rock-salt TlCl: theory against experiment

### Density
| source | value | notes |
|---|---|---|
| optB86b-vdW | 6.09 g/cm³ | calculated |
| HSEsol | 6.16 g/cm³ | calculated |
| PBEsol | 6.287 g/cm³ | calculated |
| r2SCAN+rVV10 | 6.18 g/cm³ | calculated |
| expt. | 6.37 g/cm³ | NaCl structure |